Simulation summary

diarsenic pentaselenide (Fdd2) / r²SCAN / rigidity modulus: 5 GPa / Young's modulus: 11 GPa
Mn3Fe5 (Cmmm), (001) surface / r²SCAN / surface energy: 2.04 J m⁻²
Pd$_3$La$_2$P$_4$ (P$\bar{4}$m2) / r²SCAN / bulk modulus K: 116 GPa
PdHfH (P4/nmm) / r²SCAN / theoretical bandgap: 0.00 eV